Calculated properties

## F_O defect in a-In-Ga-O (In/Ga = 3/1), site: O, original coordination: 3 In (2.06, 2.07, 2.10 Å), Fermi level: CBM, reference states: ½F2 and ½O2
HSE06 results
remark: a learned potential made the glass; not checked against measurements; one site in one model; in a larger cell the conduction band may take its electrons
formation energy of the defect in the -1 charge state: 0.58 eV

## chlorine adatom on free-standing single-layer 1T-HfSe2
r2SCAN+rVV10 results
remark: depends on the cell's size; not checked against measurements
binding energy of the free neutral atom to the sheet (positive if bound): 1.29 eV

## the gas-phase protolysis Rh(CH2CHCH2)3 + N2H4 → Rh(CH2CHCH2)2(NH2NH) + CH3CHCH2
transition-state theory with Eckart tunneling on ωB97M-V//ωB97X-D3(BJ) results
remark: this method missed its lab check on rates
log₁₀ of the rate coefficient in cm³ molecule⁻¹ s⁻¹ at 100 °C in the high-pressure limit: -25.0
log₁₀ of the rate coefficient in cm³ molecule⁻¹ s⁻¹ at 200 °C in the high-pressure limit: -23.0
log₁₀ of the rate coefficient in cm³ molecule⁻¹ s⁻¹ at 300 °C in the high-pressure limit: -21.6
log₁₀ of the rate coefficient in cm³ molecule⁻¹ s⁻¹ at 400 °C in the high-pressure limit: -20.5

## (100)-oriented AgCl surface, reaction Ag* + Cl* + SMe2(g) → Ag vacancy + AgCl(SMe2)(g) at a top Ag atom (originally bonded to 4 Cl), 1.81 nm^2 surface supercell
r2SCAN+rVV10 results
remark: not checked against measurements; the whole slab distorted, so it may not be the real surface
overall ΔE per removed atom: 1.50 eV

## C interstitial in an electrode/dielectric/electrode stack of (010)-oriented monoclinic HfO2 between TiN(001), at interface 1, 2.1 Å away from the last atomic plane of the electrode, 9.4×10¹³ cm⁻²
LAK results
remark: one site in one model; the defect moves or rebonds away from this site; includes another atom's leaving its site; includes a wider rearrangement of the stack; not checked against measurements
formation energy at the electrode's Fermi level (against graphite): -1.23 eV

## calcium- and zirconium-codoped wurtzite AlN, with 8.33% and 8.33% of cation sites occupied, respectively, (0001) film, -1% epitaxial strain, one Al40Ca4Zr4N48 SQS supercell
r2SCAN+rVV10 results
effective coordination of Al atoms: 3.9
average bond length of Al: 1.893 Å
effective coordination of Ca atoms: 4.0
average bond length of Ca: 2.241 Å
effective coordination of Zr atoms: 4.1
average bond length of Zr: 2.062 Å

## the gas-phase dissociative electron attachment e⁻ + GaMe2(OH) → GaMe(OH) + CH3⁻
ωB97M-V//ωB97X-D3(BJ) results
remark: not checked against measurements
thermodynamic energy threshold E_thr at 0 K: 3.13 eV

## bare Mo(110), Ti atom (in Cl2Ti; bonded to 2 Cl, and to 4 Mo of the surface) of the adsorbed product of the step TiCl3* → TiCl2* + Cl* (earlier: TiCl4 dissociates at its bond to Cl), coverage 0.89 per nm²
r2SCAN on r2SCAN+rVV10 geometries results
remark: the product may have lower forms
Bader charge on Ti in the ground state: 1.15 e
q_Bader(Ti) with the core hole (hole charge included): 0.80 e
gain in QTAIM electron population of the adsorbate due to the core hole (exaggerates the charge transfer): 1.29

## polar orthorhombic (Pca21) Hf0.5Zr0.5O2 with La on 6.25% of the cation sites and compensating vacancies on 1.56% of the O sites, coherently strained (001) film, -1% biaxial, disorder represented by one Hf15Zr15La2O63 quasirandom cell, single ferroelectric domain, 1-axis long, 3-axis parallel to the fluorite-referenced polarization
PBEsol results
remark: not checked against measurements
C11: 376 GPa
C22: 356 GPa
C33: 368 GPa
C23: 130 GPa
C13: 125 GPa
C12: 158 GPa

## β-Si3N4(0001) with 6.0 × 10¹⁴ OH/cm² and 6.0 × 10¹⁴ NH/cm², etch step (*N)2(*NH)Si(OH) + H2O(g) → (*N)2Si(OH)2···*NH2 (H2O adding across the Si-N back bond (to *NH), with a neighbouring group of the surface as the proton's relay), supercell cross-section 1.50 nm²
transition-state theory on HSE06-D3(BJ)//r2SCAN+rVV10 results
remark: r2SCAN+rVV10 missed its lab check on barriers; the surface is metastable, as it has a lower form
log10 reaction rate (s⁻¹ per free site, from gas, 1 Torr, 25 °C): -21.0
log10 reaction rate (s⁻¹ per free site, from gas, 1 Torr, 250 °C): -11.6
log10 reaction rate (s⁻¹ per free site, from gas, 1 Torr, 600 °C): -6.5
base-10 logarithm of the first-order rate constant in s⁻¹ for reaction of the adsorbed reactant at 25 °C: -19.2
base-10 logarithm of the first-order rate constant in s⁻¹ for reaction of the adsorbed reactant at 250 °C: -6.1
base-10 logarithm of the first-order rate constant in s⁻¹ for reaction of the adsorbed reactant at 600 °C: 0.7

## low-density a-InGaZnO4 (ρ = 5.53 g/cm³), Zn atom (bonded to 4 O; 3.76 Å from the defect) at interstitial H (charge +1; as a hydroxyl; nearest metals Ga at 2.4 Å, In at 2.7 Å, Ga at 2.8 Å, Zn at 2.9 Å and In at 3.5 Å)
HSE06 on r2SCAN geometries results
remark: such values missed their lab check; a learned potential made the glass
⁶⁷Zn quadrupolar coupling constant C_Q: -25.6 MHz

## WC (space group P-6m2), dissolved Li, rich limits set by the pure elements or spontaneous vacancies, ignoring other compounds
r2SCAN results
remark: not checked against measurements
activation energy for interstitial diffusion at equilibrium under W-rich conditions, referenced to the most stable site: 5.45 eV
activation energy for interstitial diffusion at equilibrium under C-rich conditions, referenced to the most stable site: 5.45 eV